Calculated properties

Crystal, Space group, Case, Method, Remark, Result
diffusion of the pair of substitutional Sb and a vacancy on Si sites along the Σ3 (111)[1-10] symmetric tilt grain boundary in fluorite NiSi2, -, -, r²SCAN, not checked against measurements, "defect segregation energy, E_seg, from the NiSi2 bulk to the boundary (negative for attraction) -0.10 eV"
WCl4F2 + HF → WCl3F3 + HCl (gas-phase protonolysis), -, -, PBE0-D3(BJ)//ωB97X-D3(BJ), the same calculation in ωB97M-V missed its lab check on activation energies, singlet TS enthalpy relative to isolated reactants (T = 298 K) 65.6 kJ mol⁻¹
reaction Al(N(CH3)2)(dmap)* → Al(dmap)* + N(CH3)2* on Al/Cu-terminated η2-CuAl(001) (axes b < c < a), -, dmap: 1-dimethylamino-2-propoxide, r²SCAN+rVV10//rev-vdW-DF2, the same calculation in rev-vdW-DF2 missed its lab check, activation energy (Ea) relative to the adsorbed reactant state 1.37 eV
Ba-substituted perovskite SrTiO3 (4 Ba on Sr sites per 8 formula units), -, "one quasi-random cell, (110) film clamped to the lattice of SrRuO3, space group Ama2, pseudocubic axes a ≤ b", DFT-LDA, "the same calculation in r2SCAN+rVV10 missed its lab check; functionals give different space groups; for one orientation of the dopants; the cell is polar, so this may be a frozen ferroelectric's response; r2SCAN+rVV10 missed a lab check of how strain shifts anatase's soft mode; omits the quantum motion that keeps real SrTiO3 non-polar", frequency of the a-polarised soft phonon 95 1/cm; soft-mode frequency along the b axis 95 1/cm; soft-mode frequency (E ∥ c) 86 1/cm; a-axis soft-mode contribution normalized to the a-axis ionic dielectric constant 0.13; proportion of the ionic dielectric response along b arising from the soft phonon 0.13; fraction of the c-axis ionic permittivity due to the soft mode 0.71
wurtzite AlN, P63mc, "S on N's site next to Sc on Al's site, in its lowest form at each charge", r²SCAN, not checked against measurements, "P_min (q = 0), lowest principal value of the elastic dipole tensor Pij (P > 0 for expansion) 22.3 eV; intermediate eigenvalue of the elastic dipole tensor in charge state 0 (positive for lattice expansion) 27.2 eV; highest principal component of the elastic dipole tensor, P_max (charge state 0, positive for expansion of the host) 29.9 eV"
hexagonal GaN, -, "phosphorus–fluorine defect pair (P_N–F_i), net spin 0 μB at charge +3 and 1 μB at charge +2, in a metastable form at charge +3", HSE, it has rearranged away from the named sites; one charge is never the lowest (negative U); such values missed their lab check, "PL FWHM (0 K, electron capture, initial charge +3) 0.39 eV"
4H-SiC, #186, "boron–fluorine defect pair (B_C–F_i), 4H polytype, charge +2, on the C site with 4 Si at 1.89 Å", r²SCAN, -, net Bader charge of one silicon atom located 2.2 Å from the centre of the defect 2.76 e; ⟨q_Bader⟩ over 2 Si atoms at 2.3 Å from the defect centre 2.65 e; net Bader charge of one silicon atom located 2.5 Å from the centre of the defect 2.71 e; ⟨q_Bader⟩ over 4 C atoms at 3.0 Å from the defect centre -2.73 e; ⟨q_Bader⟩ over 2 C atoms at 3.1 Å from the defect centre -2.71 e; ⟨q_Bader⟩ over 4 C atoms at 3.3 Å from the defect centre -2.71 e
α-cristobalite SiO2(101) surface with 4.9 F atoms per nm², -, "N atom (bonded to 2 H and N, and to Si of the surface) of intact adsorbed N2H4, coverage 0.61 per nm²", r²SCAN ΔSCF on r²SCAN+rVV10 geometries, not checked against measurements, N 1s binding energy shift relative to N bonded to 2 H and N in gas-phase N2H4 2.06 eV; initial-state contribution to the N 1s core-level shift relative to N bonded to 2 H and N in gas-phase N2H4 3.23 eV; N 1s BE shift due to final-state effects (ref. N bound to 2 H and N in N2H4 vapour) -1.17 eV
bare Ir(111) surface, -, "ordered monolayer of the phosphonic acid C7H9O3P (R-PO(OH)2 → RPO3H* + ½ H2, R = benzyl), 3.93 molecules per nm², 2 per cell", BEEF-vdW on rev-vdW-DF2 geometries, not checked against measurements; a thicker slab probably binds a little more strongly, "average reaction energy per adsorbate (uncoated surface and gas as reference, negative = favourable) -0.94 eV"
amorphous In-Zn-O with In:Zn = 2:1, -, "Zn atom (bonded to 4 O at 1.94 to 2.18 Å), defect-free, quenched sample 6", r²SCAN with semicore states, such values missed their lab check; a learned potential made the glass, ⁶⁷Zn quadrupole coupling constant (C_Q) 29.3 MHz
flat-constrained layered hexagonal Al0.75Sc0.25N with 4.17% P substitution on the anion sublattice, -, "stress-free, one quasi-random Al36Sc12P2N46 cell", r²SCAN+rVV10, -, volume/cation 21.94 Å^3; unit-cell c/a ratio 1.269
the gas-phase protolysis GeCl2(OH)2 + H2O → GeCl(OH)3 + HCl, -, -, r²SCAN-D4//ωB97X-D3(BJ), "the same calculation in ωB97M-V missed its lab check on activation energies; part of the path wasn't followed, so the barrier may be higher", singlet TS enthalpy relative to isolated reactants (T = 298 K) 36.4 kJ mol⁻¹
oxygen interstitial (O_i) in the vicinity of the SiO2–4H-SiC(11-20) interface, -, "0.8 Å into the amorphous SiO2 from interface 1, bonded to 2 Si at charge 0, bonded to 2 Si at charge -2, Fermi level at the VBM of 4H-SiC, against O2 molecules", HSE, one site in one model; the defect moves or rebonds away from this site; not checked against measurements, formation energy (q = 0) -0.92 eV
Mg, #194, cleavage on the (01-12) plane, r²SCAN, this method missed its lab check; leaves out plastic flow and lattice trapping, Griffith fracture toughness K_Ic (min. over crack front orientations) 0.308 MPa m^0.5; maximum Griffith mode-I fracture toughness over crack-front directions 0.317 MPa m^0.5
AlH(CH3)2Cl adsorbed on the Al/Ru-terminated RuAl(110) surface, -, -, rev-vdW-DF2, "some starts fell apart, so it may be short-lived", q_Bader(ads) -0.48 e; ΔΦ (after minus before adsorption) at one adsorbate per 1.01 nm² -0.25 eV; highest harmonic vibrational frequency of the adsorbate 3024 1/cm
gaseous SnCl3(NHtBu), -, name: (tert-butylamido)trichlorotin, binary-encounter-Bethe (BEB) theory on Hartree-Fock orbitals with an ωB97M-V threshold, this method missed its lab check, total electron-impact ionization cross section at the peak 24.1 Å²
regular As-As bond with an added O atom near the Al2O3/As-terminated In0.5Ga0.5As(001) interface, -, "1.2 Å into the In0.5Ga0.5As from interface 1, the upper As-terminated (001) face of In0.5Ga0.5As against Al2O3", HISS, one site in one model; one charge is only metastable; the passivant doesn't stay bonded at the defect; the defect moves or rebonds away from this site; a nearby site is lower; a lower state of another sort isn't counted; includes a wider rearrangement of the stack; the same calculation in HSE06 missed its lab check, "ε(-1/-2) − E_VBM, In0.5Ga0.5As -0.84 eV"
WCl5 precursor or reactant on an unpassivated monoclinic HfO2(001) surface, -, "coverage 0.95 per nm², intact", r²SCAN+rVV10, "not checked against measurements; the surface is metastable, as it has a lower form; at best metastable, as a reacted form is lower in r2SCAN+rVV10", adsorption energy (negative if bound) -3.91 eV
monoclinic ZrO2, #14, "aluminum–nitrogen defect pair (Al_Zr–N_O), charge +3, spin 1/2, on the O site with 3 Zr at a mean 2.09 Å, about C1 symmetry, nucleus: Zr with 7 O at 2.03 to 2.40 Å, 3.38 Å from the atom with the most spin", PBEsol on HSE06 geometries, -, e²qQ/h (⁹¹Zr) -40.0 MHz; Voronoi atomic spin population ρ 0.007 electrons
the aqueous cleavage of the Si-O bond of Si(OH)3-OC(O)CH3 (a cluster model of deposited SiO2) by acid hydrolysis with H3O⁺, -, "3 further explicit waters, etchant at 1 mol/L, associative path", LC-ωPBE-D3(BJ)/SMD//B3LYP-D4, "this method missed its lab check; probably too high, as the hydronium must stay beside the bond", "ΔGRC relative to isolated reactants (T = 25 °C) 27.7 kJ mol⁻¹; free energy of the Si–O bond-forming transition state TS1 relative to the isolated reactants at 25 °C 65.6 kJ mol⁻¹; ΔG(separated reactants → intermediate adduct) at 25 °C 50.0 kJ mol⁻¹; ΔG‡ of the second TS (Si–O scission with H transfer, 25 °C) measured from the separated reactants 54.6 kJ mol⁻¹; relative Gibbs energy of the post-reaction complex (25 °C, separated reactants as zero) 21.3 kJ mol⁻¹"
"*H2O → *OH + *H on N(CH3)2*-precovered Mo(321), 3.6 N(CH3)2* nm⁻²", -, 1.11 nm² cell, optB88-vdW//rev-vdW-DF2, the same calculation in rev-vdW-DF2 missed its lab check on clean surfaces' barriers, "activation energy (Ea) relative to the adsorbed reactant state 0.32 eV; Ea,rev (from separately adsorbed products) 2.15 eV; transition-state energy relative to that on the clean surface, both referenced to the gas phase 0.25 eV"
hydrogen-passivated Si(100)-2×1 surface with one H bonded to each dimer Si atom, -, "reaction Si-H* + InCl3 → Si-InCl2* + HCl (ligand exchange on a hydrogen-ended surface), 1.18 nm² cell", transition-state theory on RPBE//r²SCAN+rVV10, not checked against measurements; a higher saddle may lie on the way; other bonds change too, log10 of the barrier-crossing rate in s⁻¹ per vacant site from the gas phase at 100 °C and 1 Torr -16.5; log10 of the barrier-crossing rate in s⁻¹ per vacant site from the gas phase at 200 °C and 1 Torr -12.7; log10 of the barrier-crossing rate in s⁻¹ per vacant site from the gas phase at 300 °C and 1 Torr -10.2; log10 of the barrier-crossing rate in s⁻¹ per vacant site from the gas phase at 400 °C and 1 Torr -8.3
"F-covered monoclinic HfO2(-111), 18.3 F atoms/nm²", -, "top Hf atom (originally bonded to 6 F; already out on the surface, 6.3 Å from its lattice site) carrying 1 acac (the surface has 1 F fewer), in a rebuilt form of the surface, 1.31 nm² cell", r²SCAN+rVV10, "the surface has many rebuilt forms, and lower ones may exist; the surface is metastable, as it has a lower form", "Bader charge q of the hafnium atom 2.83 e; total net charge on the ligands (Bader) -0.50 e; outward displacement Δz of the hafnium atom -0.30 Å; length of the shortest bond between Hf and a surface atom 2.06 Å; CN of Hf to the surface (remaining bonds, excluding ligands) 3"
"SnHCl3 + H2 → SnH2Cl2 + HCl TS (protolysis, gas phase)", -, singlet path, ωB97X-D3(BJ), -, H-Cl distance (forming bond) 1.64 Å; Mayer bond order of the incipient H···Cl bond 0.36
amorphous Ga-Zn-O with Ga:Zn = 5:1, -, "O atom (of a hydroxyl; neighbours Ga at 1.90 Å (which has 4 O), Ga at 2.04 Å (5 O); H at 0.982 Å; 0.98 Å from the defect) at interstitial H (charge +1; as a hydroxyl; nearest metals Ga at 2.3 Å, Ga at 2.4 Å, Ga at 2.6 Å, Zn at 2.6 Å and Ga at 3.1 Å)", LAK ΔSCF on r²SCAN geometries, "a learned potential made the glass; without the cell's charged background, about 0.2 eV higher per unit of positive charge", "O 1s chemical shift in binding energy, referenced to the average of all O sites in the defect-free film 1.72 eV"
an O vacancy near the interface of HfSiO4 on Si(001), -, "2.7 Å into the amorphous HfSiO4 from interface 1, the upper (001) face of Si against HfSiO4, total charge 0, reaction: the O vacancy + H2 → 2 H on its cations", r²SCAN, one path at one site in one model; the end differs between HSE06 and r2SCAN; not checked against measurements, "activation energy for the reverse reaction, Ea,r 1.12 eV; total-energy change from initial to final state -0.49 eV"
amorphous In-Ga-Zn oxide (In:Ga:Zn = 2:3:1), -, "O atom (bonded to 1 In, 1 Ga and 1 Zn at 1.84 to 2.06 Å), defect-free, quenched sample 4", LAK on r²SCAN geometries, such values missed their lab check; a learned potential made the glass, nuclear quadrupole coupling constant C_Q of ¹⁷O 5.14 MHz
α-In2Se3-type monolayer of Al2S2Se (S-Al-S-Al-Se from the bottom), -, "the polar form is the one with its fourfold metal below, in a form that is polar, but stacked as AbBaC, on the polar form's lattice", r²SCAN+rVV10, not checked against measurements, energy difference ΔE with respect to the polar phase 4.45 meV per 5-atom cell
bare (010) β-Ga2O3, -, "Cl atom (in Cl4Ta; bonded to Ta, and to Ga of the surface; Cl-Ta 2.71 Å, Cl-surface Ga 2.26 Å) of reacted TaCl5 (split into Cl4Ta (on Ga and O) and Cl (on Ga)), coverage 0.73 per nm²", r²SCAN on r²SCAN+rVV10 geometries, "the surface is metastable, as it has a lower form; other products may be lower", "Bader charge on Cl in the ground state -0.59 e; net Bader charge of the core-ionized chlorine atom, core-hole charge included 0.07 e; gain in QTAIM electron population of the adsorbate due to the core hole (exaggerates the charge transfer) 0.31"
(111) surface of CdF2, -, "reaction Cd* + TMEDA(g) → Cd(TMEDA)* (TMEDA = tetramethylethylenediamine) at a top Cd atom (originally bonded to 7 F), 1.50 nm² cell", rev-vdW-DF2//r²SCAN+rVV10, not checked against measurements, reaction energy of ligand uptake -1.27 eV
adsorbed OH splitting into H* and O* on the Al/Rh-terminated RhAl (110) facet precovered with 8.9 O per nm², -, 1.01 nm² cell, rev-vdW-DF2, "the barrier may be too high, as the path starts above the reactants' lowest state; the surface itself rearranges; the layer rearranges into a higher form than its reference, and a lower one may exist; may include a further rebuilding of the surface", "O-H separation at the saddle point for the dissociating bond 1.30 Å; imaginary frequency of the transition state (magnitude, rigid slab) 1070 1/cm; Q_ads^TS (Bader, net) -1.19 e; ZPE difference between transition state and initial state -0.15 eV"
clean α-Al2O3(0001) surface, -, "C atom (bonded to 2 H, N and C; 3.3 Å above the adsorbate-free surface's top heavy atom; one of 2 alike) of intact adsorbed Ta(NtBu)(NEt2)3, coverage 0.73 per nm²", PBEsol ΔSCF on r²SCAN+rVV10 geometries, "its lab check passed, but had no case like this; partly dissociated, with a bond stretched by over 18%", "C 1s core-level binding energy (CLBE, from the surface's pre-adsorption vacuum level, aligned to one measured peak) 290.77 eV"